Calculations on GaNi2SbZr2 in No. 122 with r2SCAN with spin–orbit coupling (remark: The undoped crystal's own electrons and holes change the coefficient by 10 μV/K or more up to 10¹⁸ per cm³ at 600 K and up to 10²⁰ at 900 K, and the second set's often at heavier doping and lower temperature too. Those values, of which some even have their sign reversed, hang on the gap, and on giving electrons and holes the same relaxation time. HSE06 gives these bands a gap of 0.71 eV) yield a undoped conductivity over relaxation time (600 K) of 0.021 ×10¹⁸ per Ω m s and a undoped conductivity over relaxation time (900 K) of 0.37 ×10¹⁸ per Ω m s.
With r2SCAN with spin–orbit coupling, we obtain for holes in Ca2VO3(AsO4) in Cm a highest power factor over relaxation time (300 K) of 9.0 ×10¹⁰ W/(m K² s), a highest power factor over relaxation time (600 K) of 15 ×10¹⁰ W/(m K² s) and a highest power factor over relaxation time (900 K) of 15 ×10¹⁰ W/(m K² s).
Calculations on Be3F9KZn in No. 188 (temp. 300 K) with DFT-r2SCAN yield a lattice thermal conductivity within one 100 nm grain (a) of 1.1 W/(m K), a lattice thermal conductivity within one 100 nm grain (b) of 1.1 W/(m K) and a lattice thermal conductivity within one 100 nm grain (c) of 1.5 W/(m K).
With r2SCAN with spin–orbit coupling, we obtain for electrons in hexagonal BaZrSe3 in P63/mmc (remark: The undoped crystal's own electrons and holes change the coefficient by 10 μV/K or more up to 10¹⁹ per cm³ at 300 K, up to 10²⁰ at 600 K and up to 10²⁰ at 900 K, and the second set's often at heavier doping and lower temperature too. Those values, of which some even have their sign reversed, hang on the gap, and on giving electrons and holes the same relaxation time. r2SCAN can close a real gap. HSE06 gives these bands a gap of 0.02 eV) a Seebeck coefficient at 600 K (doping 1e+18 per cm³) of 2 μV/K, a Seebeck coefficient at 600 K (doping 1e+19 per cm³) of -15 μV/K, a Seebeck coefficient at 600 K (doping 1e+20 per cm³) of -122 μV/K and a Seebeck coefficient at 600 K (doping 1e+21 per cm³) of -55 μV/K.
Calculations on BrClHSc in No. 186 (temp. 300 K) with r2SCAN+rVV10 yield a median speed (heat carriers along the best direction) of 2.6 km/s and a median lifetime (heat carriers along the best direction) of 9.3 ps.
Calculations on Li2BaSi in Pmmn with HSE06 with spin–orbit coupling yield a undoped Seebeck coefficient (c, 300 K) of -116 μV/K, a undoped Seebeck coefficient (c, 600 K) of -147 μV/K and a undoped Seebeck coefficient (c, 900 K) of -159 μV/K.
With r2SCAN+U, we obtain for CuCoO3 in R-3 (at 300 K) a lattice thermal conductivity of 37 W/(m K), an isotopically pure lattice thermal conductivity of 37 W/(m K), a lattice thermal conductivity in 100 nm grains of 17 W/(m K), a lattice thermal diffusivity of 11 mm²/s, an isochoric heat capacity of 3.29 MJ/(m³ K) and a heat capacity weighted anharmonic linewidth percent of frequency of 0.57.
With DFT-r2SCAN, we obtain for Sr4Mg3F14 in P-62m a largest longitudinal e of 0.65 C/m², a largest longitudinal d of 9.3 pC/N, a largest shear d of 18.5 pC/N, a size of hydrostatic d of 0.0 pC/N, a largest longitudinal g of 82.1 mV m/N and a largest thickness coupling k2 of 3.4 %.
With r2SCAN with spin–orbit coupling, we obtain for p-type transport in O6Pt2Sr3 in No. 15 (remark: The holes are so heavy that they may hop rather than move in bands, which the calculation assumes) a Seebeck coefficient at 300 K (doping 1e+18 per cm³) of 699 μV/K, a Seebeck coefficient at 300 K (doping 1e+19 per cm³) of 501 μV/K, a Seebeck coefficient at 300 K (doping 1e+20 per cm³) of 305 μV/K and a Seebeck coefficient at 300 K (doping 1e+21 per cm³) of 118 μV/K.
Calculations on BCo3FeY in No. 191 with DFT-r2SCAN (remark: In frozen waves, with the same functional and other k-points, the mode nearest to the one at 56 cm⁻¹ lies at 68, so that frequency is doubtful) yield a percent change of axes for 1 percent of volume (a) of 0.37 and a percent change of axes for 1 percent of volume (c) of 0.26.
Calculations on Cd4O5Zn in No. 160 with DFT-r2SCAN yield a formation energy of -1.22 eV per atom.
With r2SCAN+rVV10, we obtain for BaP3 in No. 14 (temp. 300 K) a median free path (heat carriers) of 27 nm, a median speed (heat carriers) of 2.2 km/s and a median lifetime (heat carriers) of 11 ps.